DFT results

We ran r²SCAN on Y6MnSi2S14 (P3) and found that its hole effective mass in the ab plane is 4.9 m_0 and its effective hole mass along the crystallographic c axis is 11 m_0. We ran r2SCAN+rVV10 on C2H7NO3S (P21/c) and found that its hole effective mass at 10° from [101] is 8.2 m_0, its effective hole mass parallel to b is 30 m_0 and its hole effective mass at 9° from [10−1] is 44 m_0. When C18H16CoN14O2 (P-1) is calculated with r2SCAN+rVV10, the hole effective mass at 7° from the normal to the ac plane is 15 m_0. We ran r2SCAN+rVV10 on Cs3LaAc2Te6 (C2/m) and found that its effective hole mass parallel to b is 0.70 m_0, its hole effective mass along the a axis is 0.70 m_0 and its out-of-plane hole effective mass (⊥ ab) is 2.8 m_0. We ran r2SCAN+rVV10 on Na3ErCl6 (P21/c) and found that its hole effective mass m_h* at 5° from the (001) normal is 1.9 m_0, its hole effective mass at 5° from the a axis is 8.0 m_0 and its effective hole mass parallel to b is 10 m_0. When RaOsF6 (R-3m) is calculated with r²SCAN, the hole effective mass in the ab plane is 18 m_0 and the effective hole mass along the crystallographic c axis is 41 m_0. When Hg2SnCl2 (R-3m) is calculated with r2SCAN+rVV10, the hole effective mass in the ab plane is 1.5 m_0 and the effective hole mass along the crystallographic c axis is 0.44 m_0. We ran r2SCAN+rVV10 on Fr2SeI4 (I4/mmm) and found that its hole effective mass in the ab plane is 4.8 m_0 and its effective hole mass along the crystallographic c axis is 30 m_0. When Tl2USe2S2 (Immm) is calculated with r2SCAN+rVV10, the hole effective mass along the a axis is 0.64 m_0, the effective hole mass along the crystallographic c axis is 0.82 m_0 and the effective hole mass parallel to b is 3.2 m_0. When Ge7Si9 (P1) is calculated with r²SCAN, the hole effective mass at 10° from [1−11] is 0.26 m_0, the hole effective mass at 25° from the a axis is 0.28 m_0 and the hole effective mass at 6° from [111] is 0.30 m_0. When demicheleite-(Cl) (BiSCl) is calculated with r2SCAN+rVV10, the effective hole mass along the crystallographic c axis is 0.55 m_0, the effective hole mass parallel to b is 1.3 m_0 and the hole effective mass along the a axis is 1.8 m_0. When LiLa4PdO8 (Cmmm) is calculated with r²SCAN, the hole effective mass along the a axis is 11 m_0, the effective hole mass parallel to b is 12 m_0 and the effective hole mass along the crystallographic c axis is 45 m_0. We ran r²SCAN on K2AgAuF6 (I4/mmm) and found that its hole effective mass in the ab plane is 2.1 m_0 and its effective hole mass along the crystallographic c axis is 0.58 m_0. We ran r²SCAN on Gd2O2Te (I4/mmm) and found that its hole effective mass in the ab plane is 0.35 m_0 and its effective hole mass along the crystallographic c axis is 4.3 m_0. When LiTlTcBr6 (P-31c) is calculated with r2SCAN+rVV10, the hole effective mass in the ab plane is 0.75 m_0 and the effective hole mass along the crystallographic c axis is 0.55 m_0. When AuSbO4 (C2/c) is calculated with r²SCAN, the effective hole mass parallel to b is 5.6 m_0, the hole effective mass at 21° from [101] is 7.7 m_0 and the hole effective mass at 5° from [10−1] is 11 m_0.